DFT results

At the DFT-LDA level, Cu<sub>3</sub>NiPdSc in R3m, No. 160 (remark: doubtful: it includes the strain energy of another functional's geometry) shows an excess enthalpy over a mechanical mixture of F-43m ScPdNi<sub>4</sub> and F-43m ScPdCu<sub>4</sub> of -6.900 meV atom⁻¹.